Relaxed structures from a DFT study of a Ge vacancy near the interface of HfO2/SiO2 on Si0.75Ge0.25(001) strained to Si

They can include metastable forms and reference structures, such as a clean host or a free molecule. Learned potentials proposed many of the starting structures, and made any amorphous part.

A periodic cell (Ge21H4Hf33O130Si100, charge +4), relaxed in r2SCAN:
288
Lattice="10.8885 0 0 0 10.8885 0 1.0626 -0.3853 38.1647" pbc="T T T"
Si 2.08 7.302 0.134
Si 3.923 9.673 0.11
Si 4.281 4.067 0.159
O 8.278 8.206 0.183
Si 9.506 9.274 0.156
Si 7.166 7.046 0.304
O 2.836 3.334 0.396
Si 7.601 1.834 0.471
Si 1.644 2.237 0.536
Si 9.244 3.646 0.598
Si 3.81 6.154 1.204
Ge 5.407 8.233 1.413
Ge 2.744 0.27 1.517
Si 0.266 8.118 1.47
Si 8.566 0.066 1.617
Si 5.742 2.813 1.588
Ge 8.212 5.451 1.696
Ge 0.148 3.144 2.24
Si 4.306 1.426 2.864
Si 9.806 6.741 2.879
Si 1.485 9.588 2.897
Ge 6.982 9.582 2.902
Si 6.917 4.106 3.14
Si 9.768 1.352 3.204
Si 4.317 6.85 3.257
Si 0.127 5.114 4.106
Si 5.531 -0.008 4.344
Ge 8.379 8.093 4.304
Si 2.802 8.225 4.344
Ge 2.944 2.634 4.419
Si 8.267 2.667 4.448
Si 5.656 5.454 4.542
Si 0.204 10.814 4.456
Si 1.479 6.624 5.511
Si 6.904 1.293 5.726
Si 9.679 4.027 5.748
Si 9.684 9.474 5.728
Si 1.515 1.31 5.809
Si 4.199 4.118 5.771
Si 7.032 6.81 5.83
Si 4.209 9.51 5.756
Ge 11.007 7.979 7.016
Ge 8.303 -0.057 7.121
Ge 5.538 2.642 7.121
Ge 2.817 5.457 7.127
Si 5.609 8.164 7.145
Si 2.914 -0.011 7.17
Si 11.038 2.691 7.155
Si 8.382 5.421 7.152
Ge 1.488 9.441 8.437
Si 9.677 1.316 8.498
Si 1.488 4.059 8.529
Ge 6.943 4.069 8.497
Si 4.256 6.78 8.498
Si 4.221 1.325 8.585
Si 9.682 6.744 8.569
Si 6.951 9.492 8.551
Si 10.976 -0.095 9.864
Si 5.635 -0.013 9.931
Ge 8.296 2.641 9.945
Si 2.885 2.752 9.902
Si 5.567 5.413 9.922
Si 11.049 5.404 9.94
Ge 2.896 8.123 9.932
Si 8.313 8.128 9.92
Si 1.493 1.31 11.084
Si 4.255 4.063 11.347
Si 9.646 4.07 11.257
Si 1.512 6.758 11.311
Si 6.931 6.771 11.256
Si 4.311 9.5 11.256
Si 9.639 9.482 11.33
Si 6.943 1.294 11.394
Ge 2.887 0.048 12.54
Ge 11.004 2.582 12.559
Ge 8.271 5.413 12.729
Si 2.927 5.489 12.701
Si 11.039 8.124 12.679
Si 8.283 -0.087 12.788
Si 5.607 2.689 12.77
Ge 5.629 8.133 12.764
Ge 1.5 4.033 13.857
Si 1.583 9.524 13.878
Si 9.709 1.248 14.054
Si 4.232 1.284 14.069
Si 9.699 6.79 14.071
Si 6.925 4.042 14.177
Si 4.17 6.867 14.185
Ge 6.982 9.473 14.34
Si 0.488 0.114 15.349
Si 2.577 2.476 15.268
Si 10.88 5.161 15.277
Si 8.66 2.893 15.376
Si 3.197 8.728 15.397
Si 5.015 10.393 15.426
Si 5.778 5.711 15.505
O 1.496 1.34 15.695
Si 8.227 7.779 15.674
O 9.776 4.035 15.754
O 7.023 6.704 15.828
H 0.786 5.767 16.358
O 3.002 3.29 16.575
O 8.137 2.112 16.681
O 11.155 10.179 16.722
H 5.292 -0.061 16.821
O 2.424 8.604 16.837
O 5.047 5.408 16.9
O 8.873 8.021 17.132
Si 1.237 9.313 17.749
O 6.454 3.549 17.942
O 9.996 5.852 18.118
Si 7.81 2.686 18.195
Si 2.549 3.339 18.159
O 1.028 3.941 18.215
Si 5.291 4.618 18.313
Si 9.751 7.43 18.41
O 11.185 8.18 18.381
O 9.198 3.427 18.613
O 2.643 1.837 18.699
O 3.802 4.164 18.791
Si 10.466 4.45 18.839
O 1.936 10.232 18.85
O 7.345 1.501 19.144
O 5.948 5.53 19.452
Si 2.049 0.73 19.723
O 8.963 7.685 19.8
O 11.44 1.255 20.056
O 6.643 10.046 20.14
Si 7.499 0.52 20.429
O 10.699 4.723 20.382
O 9.109 0.27 20.526
O 2.933 0.553 21.038
Si 6.393 5.175 20.99
Si 10.353 1.02 21.218
O 7.835 4.503 21.208
Si 9.189 7.978 21.405
Hf 5.985 8.798 21.515
O 5.285 4.143 21.598
O 6.399 6.655 21.661
O 10.388 8.93 21.677
O 7.081 1.182 21.823
O 3.253 5.736 21.824
O 10.009 2.41 22.045
Hf 9.7 4.446 22.031
O 4.134 8.211 22.003
O 9.312 6.568 22.246
O 7.865 8.577 22.229
O 2.863 3.119 22.327
O 1.542 7.675 22.304
Si 3.892 4.35 22.367
O 10.974 0.252 22.5
Si 3.009 7.169 22.525
O 5.355 10.288 22.749
Hf 3.159 1.019 22.973
O 11.29 4.801 23.302
Hf 0.682 9.211 23.271
O 2.564 9.94 23.444
Hf 7.58 6.644 23.516
Hf 6.573 0.841 23.72
O 4.906 1.963 23.759
O 1.576 1.793 23.876
O 3.838 4.59 24.02
O 6.47 5.009 23.985
Hf 10.425 1.519 24.133
O 8.858 4.85 24.105
O 8.401 1.979 24.172
O 3.346 7.204 24.199
O 5.872 7.622 24.182
Hf 1.841 3.812 24.333
Hf 4.42 9.192 24.304
O 11.455 7.814 24.811
Hf 10.43 6.017 24.903
O 10.639 10.588 24.906
O 8.733 7.442 24.961
Hf 5.037 5.921 25.149
O 6.214 10.139 25.057
O 3.709 0.33 25.206
Hf 7.496 3.6 25.186
O 10.997 3.065 25.419
O 1.38 5.468 25.624
O 6.579 1.664 25.722
Hf 4.539 2.205 25.89
O 2.707 2.999 26.058
O 5.581 4.009 26.104
Hf 2.148 7.311 26.162
O 3.71 8.765 26.195
O 6.697 6.267 26.493
O 3.754 6.022 26.667
O 8.602 9.756 26.688
O 9.789 5.978 26.777
Hf 6.827 -0.254 26.918
O 1.45 0.774 27.032
Hf 8.298 7.578 26.956
O 1.278 9.115 27.024
Hf 10.519 10.411 26.955
O 7.989 3.748 27.078
Hf 3.016 10.474 27.063
O 9.92 1.444 27.196
Hf 0.934 2.714 27.313
O 4.67 0.897 27.523
O 6.487 8.815 27.724
Hf 6.506 4.914 28.073
O 1.925 6.887 28.222
O 9.983 7.936 28.179
O 7.255 1.111 28.369
O 10.385 3.897 28.38
Hf 8.865 2.482 28.532
O 2.237 3.791 28.483
O 4.897 3.665 28.65
Hf 3.381 5.476 28.64
O 8.033 6.157 28.724
Hf 9.966 5.851 28.905
O 5.219 6.401 29.015
O 2.783 9.704 29.012
Hf 0.854 8.512 29.12
O 10.63 10.324 29.053
Hf 5.582 1.846 29.369
Hf 5.754 8.353 29.55
O 0.946 1.86 29.553
O 7.297 3.453 29.574
O 5.362 10.481 29.839
O 3.713 1.492 30.113
O 11.067 6.96 30.291
O 9.277 1.863 30.444
Hf 2.373 2.988 30.359
O 2.891 5.146 30.539
O 7.387 8.254 30.518
Hf 10.914 0.49 30.75
Hf 3.538 10.354 30.7
O 9.558 4.646 30.933
O 1.025 9.375 31.038
O 4.386 8.481 31.071
O 5.892 2.425 31.418
Hf 7.95 3.22 31.536
O 1.097 3.706 31.841
O 1.936 0.864 31.886
Si 10.612 4.514 32.136
Si 7.728 8.436 32.082
O 3.563 3.413 32.208
O 7.075 4.914 32.191
Hf 11.189 7.876 32.254
O 9.911 0.058 32.445
O 2.414 7.229 32.442
O 9.192 7.886 32.371
O 7.463 9.972 32.506
Hf 2.554 5.205 32.588
Si 4.858 2.593 32.663
O 11.255 5.836 32.797
O 7.876 1.731 32.866
O 6.519 7.596 32.889
O 3.247 9.86 32.951
Si 8.448 0.245 33.087
O 4.743 5.948 33.096
Hf 4.093 7.976 33.091
O 4.257 1.172 33.175
Si 6.393 5.942 33.188
Si 2.762 0.49 33.253
O 9.828 3.602 33.273
O 5.495 3.332 33.989
O 11.272 8.718 34.085
O 2.459 5.161 34.59
O 7.245 5.835 34.597
O 8.354 0.05 34.731
O 2.021 0.811 34.654
Si 10.05 3.462 34.902
O 3.467 7.605 34.981
O 11.576 2.949 35.309
O 9.315 7.478 35.414
O 8.892 2.514 35.499
Si 5.213 2.791 35.488
O 9.684 4.922 35.496
Si 8.531 6.07 35.543
Si 2.486 6.444 35.545
Si 10.824 8.127 35.484
O 3.596 2.574 35.639
Si 7.895 1.246 35.691
O 6.279 1.562 35.683
Si 2.034 2.067 35.686
O 11.884 6.986 35.944
O 5.614 3.801 36.733
O 10.848 9.212 36.762
O 7.853 6.031 37.049
O 2.966 5.92 37.054
H 5.757 9.854 37.144
O 8.19 0.79 37.235
O 1.902 1.644 37.293
H 10.963 3.682 37.511
O 3.767 8.332 37.767

A periodic cell (Ge21H4Hf33O130Si100, charge -4), relaxed in r2SCAN:
288
Lattice="10.8885 0 0 0 10.8885 0 1.0626 -0.3853 38.1647" pbc="T T T"
O 8.272 8.197 0.109
Si 9.46 9.311 0.218
Si 2.075 2.156 0.31
Si 3.88 3.846 0.251
Si 2.069 7.068 0.329
Si 4.069 9.446 0.313
Si 7.126 7.077 0.394
Si 7.43 1.848 0.558
Si 9.073 3.617 0.598
Ge 2.863 0.18 1.514
O 1.302 2.816 1.54
Si 0.239 8.146 1.47
Si 8.505 0.099 1.67
Si 5.552 2.795 1.651
Si 2.835 5.419 1.737
Ge 8.179 5.47 1.718
Ge 5.539 8.21 1.671
Ge 10.681 3.272 2.358
Si 9.823 6.742 2.918
Si 1.495 9.582 2.911
Si 4.26 6.74 3.026
Ge 7.006 9.627 2.985
Si 4.191 1.461 3.058
Si 6.849 4.1 3.14
Si 9.715 1.309 3.272
Si 0.249 5.106 4.035
Ge 2.642 2.925 4.296
Ge 8.4 8.115 4.335
Si 2.861 8.154 4.292
Si 5.547 0.027 4.383
Si 0.262 -0.045 4.494
Si 8.23 2.68 4.481
Si 5.558 5.451 4.514
Si 1.518 6.616 5.516
Si 9.729 4.053 5.713
Si 4.232 9.476 5.742
Si 9.749 9.461 5.749
Si 6.911 1.298 5.791
Si 1.628 1.351 5.814
Si 4.195 3.999 5.754
Si 7.009 6.779 5.794
Ge 11.064 7.964 7.031
Ge 8.351 -0.067 7.125
Si 11.064 2.668 7.13
Ge 2.878 5.424 7.102
Si 8.394 5.406 7.125
Si 5.626 8.137 7.14
Si 2.926 -0.044 7.165
Ge 5.557 2.66 7.153
Si 9.722 1.307 8.51
Ge 6.985 4.048 8.513
Si 1.511 4.053 8.512
Si 4.281 6.751 8.511
Ge 1.538 9.417 8.47
Si 6.981 9.474 8.544
Si 4.252 1.295 8.586
Si 9.702 6.727 8.558
Si 5.666 -0.035 9.928
Ge 8.339 2.628 9.935
Si 2.906 2.731 9.882
Si 5.607 5.398 9.91
Si 11.068 5.381 9.93
Ge 2.939 8.092 9.941
Si 8.342 8.114 9.914
Si 11.021 10.782 9.854
Si 1.525 1.301 11.098
Si 4.286 4.046 11.336
Si 9.682 4.037 11.273
Si 1.542 6.73 11.318
Si 6.962 6.753 11.263
Si 4.346 9.488 11.275
Si 9.678 9.472 11.329
Si 6.983 1.278 11.39
Ge 2.932 0.034 12.499
Ge 11.038 2.568 12.525
Si 5.637 2.668 12.749
Ge 8.306 5.397 12.678
Si 2.959 5.462 12.697
Ge 5.661 8.116 12.732
Si 11.079 8.112 12.668
Si 8.325 -0.095 12.783
Ge 1.549 3.985 13.867
Si 1.621 9.527 13.883
Si 9.752 1.242 14.065
Si 4.266 1.265 14.062
Si 9.725 6.771 14.056
Si 6.956 4.033 14.165
Si 4.215 6.847 14.187
Ge 7.025 9.446 14.332
Si 2.631 2.437 15.231
Si 10.902 5.132 15.206
Si 0.531 0.11 15.316
Si 8.691 2.893 15.314
Si 3.244 8.715 15.36
Si 5.045 10.352 15.379
Si 5.818 5.699 15.455
Si 8.25 7.757 15.612
O 1.556 1.313 15.741
O 9.798 4.029 15.784
O 7.054 6.683 15.888
H 0.789 5.741 16.308
O 3.061 3.234 16.579
O 8.177 2.121 16.664
O 11.192 10.204 16.74
H 5.287 -0.102 16.786
O 2.484 8.627 16.848
O 5.093 5.381 16.885
O 8.916 7.997 17.101
Si 1.284 9.328 17.722
O 6.503 3.543 17.996
Si 2.6 3.298 18.133
O 10.051 5.833 18.139
Si 7.858 2.666 18.158
O 1.078 3.906 18.241
Si 5.321 4.61 18.284
Si 9.799 7.423 18.351
O 11.229 8.181 18.371
O 9.238 3.395 18.648
O 2.682 1.819 18.741
O 3.842 4.141 18.79
Si 10.512 4.423 18.823
O 1.955 10.212 18.896
O 7.377 1.474 19.111
O 5.954 5.522 19.46
Si 2.112 0.706 19.768
O 9.002 7.653 19.765
O 0.617 1.234 20.142
O 6.687 9.996 20.089
O 9.173 0.217 20.406
Si 7.562 0.465 20.359
O 10.735 4.693 20.382
Si 6.416 5.157 20.983
O 2.988 0.56 21.088
Si 10.344 0.982 21.21
O 7.86 4.508 21.238
Si 9.246 7.94 21.355
Hf 6.03 8.767 21.482
O 5.315 4.136 21.618
O 10.468 8.865 21.615
O 6.416 6.639 21.661
O 7.215 1.086 21.79
O 3.312 5.727 21.878
O 9.98 2.379 22.014
Hf 9.762 4.417 22.031
O 4.157 8.209 22.019
O 9.357 6.549 22.239
O 7.922 8.551 22.181
O 2.865 3.14 22.299
O 1.571 7.642 22.325
Si 3.926 4.324 22.403
O 10.791 0.173 22.539
Si 3.042 7.16 22.546
O 5.468 10.218 22.723
Hf 3.185 1.124 23.077
O 11.309 4.753 23.325
Hf 0.699 9.205 23.259
O 2.557 9.932 23.446
Hf 7.619 6.634 23.496
O 5.092 1.966 23.577
Hf 6.653 0.809 23.683
O 1.423 1.781 23.766
O 6.481 5.031 24.001
O 3.918 4.534 24.07
O 8.864 4.865 24.124
Hf 10.377 1.5 24.153
O 8.389 2.023 24.151
O 3.371 7.198 24.217
O 5.898 7.626 24.161
Hf 4.425 9.208 24.26
Hf 1.902 3.666 24.402
O 11.463 7.814 24.8
Hf 10.482 5.99 24.89
O 8.739 7.47 24.943
O 10.63 10.578 24.95
O 3.702 0.38 25.126
O 6.164 10.146 25.068
Hf 7.466 3.605 25.18
Hf 5.052 5.96 25.157
O 10.969 3.038 25.472
Hf 4.434 2.33 25.616
O 6.553 1.688 25.685
O 1.4 5.488 25.65
O 2.635 3.024 26.233
O 5.595 4.088 26.157
Hf 2.148 7.339 26.173
O 3.693 8.815 26.167
O 6.682 6.359 26.501
O 3.771 6.078 26.693
O 8.532 9.823 26.687
O 9.802 6.039 26.774
Hf 6.708 -0.156 26.907
Hf 8.283 7.656 26.923
O 1.266 9.139 27.028
Hf 10.47 10.399 26.98
Hf 3.029 10.557 27.012
O 1.406 0.782 27.054
O 7.984 3.803 27.064
O 9.877 1.443 27.248
Hf 0.901 2.729 27.368
O 4.678 0.902 27.482
O 6.44 8.886 27.738
Hf 6.481 4.97 28.047
O 9.977 8.043 28.132
O 1.921 6.935 28.238
O 7.216 1.18 28.379
O 10.337 3.949 28.395
Hf 8.824 2.531 28.527
O 2.146 3.894 28.56
O 4.844 3.781 28.688
Hf 3.377 5.513 28.667
O 8.028 6.227 28.701
Hf 9.953 5.913 28.872
O 5.215 6.467 29.028
O 2.781 9.758 28.992
Hf 0.86 8.567 29.123
O 10.614 10.368 29.087
Hf 5.513 1.918 29.306
Hf 5.722 8.413 29.55
O 0.916 1.917 29.561
O 7.264 3.534 29.552
O 5.343 10.558 29.861
O 3.664 1.557 30.065
O 11.03 7.028 30.268
O 9.251 1.927 30.435
Hf 2.341 3.053 30.391
O 7.352 8.299 30.521
O 2.903 5.213 30.574
Hf 3.52 10.411 30.691
Hf 10.887 0.55 30.759
O 9.52 4.705 30.939
O 1.018 9.428 31.05
O 4.357 8.54 31.075
O 5.834 2.528 31.381
Hf 7.898 3.294 31.521
O 1.918 0.927 31.849
O 1.05 3.766 31.851
Si 7.698 8.486 32.084
O 3.514 3.46 32.24
Si 10.561 4.57 32.154
O 7.043 4.993 32.186
O 9.169 7.947 32.338
Hf 11.167 7.947 32.289
O 9.87 0.13 32.446
O 2.379 7.288 32.45
O 7.439 10.027 32.488
Hf 2.51 5.26 32.629
Si 4.84 2.662 32.67
O 7.822 1.781 32.802
O 11.216 5.9 32.785
O 6.503 7.654 32.907
O 3.207 9.912 32.929
Si 8.401 0.312 33.092
O 4.254 1.199 33.088
O 4.721 6.016 33.108
Hf 4.046 8.028 33.135
Si 2.745 0.551 33.222
Si 6.371 5.998 33.222
O 9.778 3.664 33.282
O 5.494 3.393 33.981
O 11.19 8.788 34.091
O 1.968 0.858 34.584
O 2.43 5.264 34.587
O 7.213 5.873 34.615
O 8.283 0.121 34.716
Si 10.003 3.506 34.934
O 3.418 7.671 34.99
O 11.539 2.977 35.264
O 3.539 2.658 35.428
O 9.259 7.52 35.37
O 8.836 2.542 35.462
Si 5.165 2.875 35.514
O 9.633 4.969 35.498
Si 10.753 8.198 35.524
O 6.228 1.628 35.638
Si 8.478 6.123 35.619
Si 2.444 6.508 35.622
Si 7.833 1.288 35.742
Si 2.015 2.102 35.652
O 11.821 7.04 35.881
O 5.426 3.803 36.812
O 10.789 9.264 36.776
O 2.863 5.914 37.066
O 7.8 6.091 37.085
O 8.118 0.812 37.246
O 2.042 1.625 37.195
H 5.827 9.602 37.273
H 10.818 3.55 37.49
O 4.01 7.979 37.973

A periodic cell (Ge21H4Hf33O130Si100, charge -4), relaxed in r2SCAN:
288
Lattice="10.8885 0 0 0 10.8885 0 1.0626 -0.3853 38.1647" pbc="T T T"
O 2.918 2.777 0.065
O 8.304 8.167 0.121
Si 9.474 9.299 0.223
Si 4.001 4.009 0.283
Si 2.085 7.1 0.327
Si 4.039 9.505 0.327
Si 7.167 7.044 0.415
Si 7.451 1.824 0.535
Si 1.558 1.988 0.477
Si 9.133 3.541 0.552
Si 0.261 8.133 1.476
Ge 2.743 0.148 1.601
Si 5.627 2.832 1.642
Si 8.528 0.086 1.653
Ge 8.274 5.414 1.709
Ge 5.561 8.239 1.657
Si 2.864 5.473 1.764
Ge 0.114 3.139 2.03
Si 9.961 6.622 2.898
Si 4.173 1.512 2.987
Si 4.309 6.775 3.044
Si 1.508 9.505 2.989
Ge 7.052 9.615 2.973
Si 9.83 1.349 3.126
Si 6.934 4.09 3.15
Si 0.543 4.944 3.935
Ge 2.673 2.98 4.344
Ge 8.494 8.063 4.301
Si 5.572 0.055 4.354
Si 8.362 2.674 4.42
Si 2.912 8.135 4.351
Si 0.264 -0.034 4.465
Si 5.628 5.46 4.494
Si 1.559 6.591 5.531
Si 9.868 4.046 5.639
Si 6.99 1.318 5.729
Si 4.29 9.495 5.738
Si 9.779 9.462 5.732
Si 1.639 1.348 5.798
Si 4.259 4.049 5.765
Si 7.08 6.779 5.779
Ge 0.232 7.984 7.017
Ge 8.38 -0.067 7.104
Si 2.984 -0.02 7.147
Si 0.218 2.669 7.134
Ge 5.632 2.666 7.116
Ge 2.929 5.447 7.127
Si 8.494 5.397 7.066
Si 5.691 8.145 7.127
Si 9.758 1.304 8.499
Si 1.566 4.051 8.511
Ge 7.06 4.065 8.473
Si 9.758 6.732 8.533
Si 4.344 6.769 8.512
Ge 1.587 9.441 8.455
Si 7.029 9.48 8.539
Si 4.315 1.314 8.563
Si 11.066 -0.097 9.847
Si 5.711 -0.028 9.917
Ge 8.381 2.635 9.92
Si 2.965 2.735 9.874
Si 5.675 5.406 9.891
Si 11.118 5.388 9.916
Ge 2.989 8.114 9.928
Si 8.395 8.114 9.898
Si 1.574 1.31 11.088
Si 9.727 4.046 11.258
Si 4.344 4.056 11.321
Si 1.589 6.741 11.302
Si 7.015 6.761 11.254
Si 4.391 9.502 11.271
Si 9.725 9.474 11.318
Si 7.026 1.285 11.378
Ge 2.974 0.043 12.496
Ge 11.081 2.578 12.512
Si 5.682 2.674 12.742
Ge 8.354 5.403 12.67
Si 3.008 5.471 12.678
Ge 5.705 8.122 12.72
Si 11.123 8.114 12.659
Si 8.368 -0.091 12.767
Ge 1.593 3.998 13.853
Si 1.661 9.531 13.873
Si 9.79 1.25 14.051
Si 4.306 1.276 14.06
Si 9.768 6.777 14.054
Si 6.999 4.042 14.155
Si 4.255 6.856 14.176
Ge 7.065 9.453 14.32
Si 2.663 2.445 15.224
Si 10.944 5.136 15.202
Si 0.565 0.113 15.3
Si 8.729 2.898 15.307
Si 5.854 5.703 15.446
Si 3.279 8.721 15.355
Si 5.083 10.357 15.37
Si 8.285 7.764 15.604
O 1.589 1.317 15.725
O 9.843 4.028 15.777
O 7.088 6.689 15.88
H 0.828 5.739 16.309
O 3.072 3.238 16.581
O 8.202 2.129 16.654
O 11.221 10.207 16.725
H 5.333 -0.101 16.777
O 2.512 8.631 16.841
O 5.125 5.381 16.875
O 8.941 8.008 17.096
Si 1.308 9.333 17.712
O 6.507 3.527 17.995
Si 2.609 3.305 18.134
O 10.07 5.843 18.137
Si 7.871 2.663 18.15
O 1.087 3.913 18.245
Si 5.336 4.608 18.276
Si 9.819 7.432 18.349
O 11.25 8.191 18.367
O 9.243 3.406 18.644
O 2.688 1.832 18.753
O 3.852 4.152 18.781
Si 10.52 4.43 18.824
O 1.975 10.22 18.886
O 7.401 1.464 19.101
O 5.968 5.514 19.456
Si 2.113 0.71 19.768
O 9.017 7.659 19.762
O 0.611 1.223 20.133
O 6.678 9.999 20.093
O 9.167 0.207 20.43
Si 7.558 0.466 20.362
O 10.731 4.695 20.386
Si 6.408 5.151 20.985
O 2.98 0.561 21.095
Si 10.347 0.978 21.214
O 7.851 4.501 21.251
Si 9.239 7.939 21.357
Hf 6.018 8.766 21.483
O 5.3 4.134 21.617
O 10.455 8.867 21.632
O 6.402 6.635 21.663
O 7.194 1.095 21.786
O 3.297 5.725 21.88
O 9.98 2.376 22.016
Hf 9.755 4.416 22.034
O 4.147 8.206 22.025
O 9.346 6.545 22.238
O 7.911 8.546 22.177
O 2.853 3.137 22.307
O 1.56 7.641 22.332
Si 3.913 4.323 22.406
O 10.808 0.177 22.543
Si 3.031 7.158 22.552
O 5.46 10.214 22.728
Hf 3.171 1.12 23.082
O 11.298 4.752 23.333
Hf 0.691 9.203 23.269
Hf 7.606 6.628 23.497
O 2.55 9.929 23.451
O 5.075 1.963 23.588
Hf 6.641 0.809 23.684
O 1.418 1.782 23.787
O 6.468 5.027 24.008
O 3.903 4.535 24.072
O 8.853 4.861 24.127
Hf 10.367 1.499 24.155
O 8.377 2.02 24.152
O 3.359 7.195 24.223
O 5.887 7.622 24.167
Hf 4.415 9.204 24.267
Hf 1.89 3.671 24.412
O 11.45 7.81 24.81
Hf 10.465 5.987 24.9
O 8.723 7.463 24.947
O 10.61 10.576 24.953
O 3.687 0.377 25.134
O 6.151 10.147 25.073
Hf 7.455 3.601 25.187
Hf 5.036 5.957 25.163
O 10.951 3.037 25.477
Hf 4.423 2.321 25.633
O 6.543 1.685 25.69
O 1.384 5.484 25.662
O 2.621 3.019 26.239
O 5.58 4.082 26.159
Hf 2.134 7.335 26.185
O 3.676 8.813 26.175
O 6.662 6.353 26.507
O 3.755 6.071 26.701
O 8.516 9.814 26.697
O 9.78 6.032 26.781
Hf 6.694 -0.161 26.916
Hf 8.265 7.646 26.929
O 1.243 9.134 27.037
Hf 10.453 10.4 26.986
Hf 3.009 10.553 27.021
O 1.386 0.778 27.055
O 7.964 3.797 27.075
O 9.855 1.442 27.255
Hf 0.879 2.724 27.374
O 4.66 0.898 27.489
O 6.418 8.882 27.742
Hf 6.458 4.962 28.05
O 9.953 8.028 28.148
O 1.909 6.933 28.25
O 7.194 1.176 28.388
O 10.316 3.942 28.401
Hf 8.804 2.525 28.542
O 2.121 3.884 28.568
O 4.821 3.771 28.684
Hf 3.355 5.502 28.68
O 8.001 6.219 28.705
Hf 9.925 5.902 28.886
O 5.194 6.455 29.035
O 2.751 9.76 29.003
Hf 0.831 8.559 29.133
O 10.586 10.362 29.091
Hf 5.494 1.919 29.323
O 0.885 1.903 29.564
O 7.231 3.52 29.565
Hf 5.7 8.4 29.552
O 5.327 10.552 29.872
O 3.641 1.551 30.07
O 11.012 7.009 30.277
O 9.223 1.923 30.45
Hf 2.308 3.038 30.4
O 7.328 8.276 30.524
O 2.889 5.191 30.587
Hf 3.506 10.407 30.695
Hf 10.853 0.539 30.772
O 9.479 4.711 30.929
O 4.329 8.526 31.068
O 0.964 9.416 31.061
O 5.784 2.547 31.407
Hf 7.86 3.287 31.539
O 1.886 0.916 31.847
O 1.004 3.758 31.841
Si 10.515 4.56 32.146
Si 7.667 8.47 32.089
O 7.02 4.978 32.229
O 3.453 3.435 32.265
Hf 11.134 7.929 32.298
O 2.343 7.268 32.448
O 9.136 7.931 32.351
O 9.827 0.131 32.463
O 7.404 10.012 32.478
Hf 2.462 5.241 32.64
Si 4.789 2.656 32.702
O 7.76 1.764 32.798
O 11.176 5.879 32.798
O 6.468 7.645 32.912
O 3.175 9.896 32.913
Si 8.35 0.302 33.097
O 4.216 1.181 33.101
O 4.689 6.004 33.116
Hf 4.013 8.01 33.127
Si 2.709 0.531 33.223
Si 6.337 5.992 33.248
O 9.717 3.64 33.254
O 5.398 3.38 34.033
O 11.171 8.763 34.1
O 1.923 0.818 34.579
O 2.415 5.252 34.599
O 7.167 5.891 34.649
O 8.193 0.116 34.717
Si 9.944 3.48 34.912
O 3.388 7.67 34.986
O 11.477 2.941 35.223
O 8.759 2.538 35.44
O 9.24 7.509 35.391
O 3.448 2.621 35.522
O 9.6 4.957 35.455
Si 10.74 8.176 35.535
Si 5.077 2.88 35.58
Si 8.456 6.111 35.629
Si 2.432 6.5 35.629
Si 7.759 1.287 35.749
O 6.155 1.64 35.699
Si 1.923 2.041 35.672
O 11.803 7.013 35.894
O 5.415 3.887 36.809
O 10.795 9.247 36.78
O 2.879 5.929 37.074
O 7.82 6.054 37.113
O 8.085 0.793 37.238
O 1.785 1.478 37.185
H 5.777 9.726 37.311
H 10.662 3.558 37.373
O 4.043 7.996 37.959
